Calculated properties

Within HSE, holmium-doped ZrO2 in the polar Pca2_1 phase, Ho on 18.8% of cation sites with compensating V_O on 4.69% of O sites (stress-free, one quasi-random Zr26Ho6O61 cell) (remark: not checked against measurements; the polar phase is strongly distorted; a more distorted form of the stress-free polar phase is lower) is found to have a ⟨ε∞⟩ of 4.47. Within binary-encounter-Bethe (BEB) theory on G0W0 levels//ωB97X-D3(BJ), gaseous V(OMe)4 (name: tetramethoxovanadium) (remark: not checked against measurements) is found to have a peak value of the total electron ionisation cross-section Q_ion of 23.5 Å² and a peak position of the electron-impact ionization cross section of 84 eV. RuCl4 adsorbed on Ru/Si-terminated CsCl-type RuSi(110) precovered with 16.5 Ru per nm² (0.97 nm² cell) was studied in rev-vdW-DF2 (remark: this method missed its lab check on clean surfaces; the program warned about an electronic state; an adsorbed state may be short-lived; it may split as it lands), where its binding energy to the surface (negative if bound) equals -7.12 eV and its weakening of adsorption relative to the clean surface (positive if weaker) equals -2.77 eV. Within rev-vdW-DF2, HfH(NH2)CpCl2 adsorbed on Hf/N-terminated HfN(100) is found to have a shortest adsorbate-to-substrate Hf–N bond distance of 2.40 angstrom, a minimum Hf-Hf bond length between adsorbate and surface of 3.25 angstrom, a shortest adsorbate-to-substrate Cl–Hf bond distance of 2.55 angstrom, a shortest adsorbate-to-substrate H–Hf bond distance of 1.96 angstrom, a shortest adsorbate-to-substrate N–Hf bond distance of 2.22 angstrom and a longest intra-adsorbate Hf-C bond length of 2.58 angstrom. An ordered monolayer of the alcohol C12H26O (R-OH → RO* + ½ H2, R = dodecyl) on bare Ta(110) (3.72 molecules per nm², 2 per cell) was studied in BEEF-vdW on rev-vdW-DF2 geometries (remark: not checked against measurements), where its ΔE_rxn per molecule (vs uncoated surface + gas, negative if favourable) equals -2.62 eV and its work function Φ of the uncoated substrate equals 5.02 eV. An As dangling bond (backed by three Ga) (charge -1; 0.7 Å into the GaAs from the interface; nearest its centre are As at 0.0 Å, Ga at 2.4 Å and Ga at 2.4 Å) in a stack of HfO2 on (110)-oriented GaAs was studied in PBEsol on HSE06 geometries (remark: atoms' shifts narrowly missed their lab check; one small model of the interface), where its change in initial-state As 3d binding energy caused by the defect at one atom 0.0 Å from its centre equals -0.86 eV, its defect-induced initial-state Ga 2p binding-energy shift averaged over 2 atoms 2.4 Å from the defect center equals -0.43 eV, its change in initial-state Ga 2p binding energy caused by the defect at one atom 2.5 Å from its centre equals -0.35 eV, its change in initial-state O 1s binding energy caused by the defect at one atom 3.0 Å from its centre equals -0.27 eV, its change in initial-state O 1s binding energy caused by the defect at one atom 3.4 Å from its centre equals -0.32 eV and its change in initial-state O 1s binding energy caused by the defect at one atom 3.6 Å from its centre equals -0.31 eV. the reaction Ru(Cp)* → Ru* + (Cp)* on Al/Ru-terminated RuAl(110) was studied in RPBE//rev-vdW-DF2 (remark: this method puts whole depositions too far uphill), where its energy of reaction with all species adsorbed separately equals 1.33 eV. A surface O atom (bonded to H and 3 Y; 0.6 Å below the adsorbate-free surface's top heavy atom) beside reacted acetylacetone (enol) (split into C5H7O2 (on Y) and H (on O)) on fluorinated (111) surface of cubic bixbyite Y2O3 with 3.1 bridging F atoms per nm² (coverage 0.52 per nm²) was studied in r2SCAN on r2SCAN+rVV10 geometries (remark: other products may be lower), where its initial-state Bader charge of O (no core hole) equals -1.42 e and its Bader atomic charge q(O) in the core-hole final state, hole charge counted equals -0.91 e.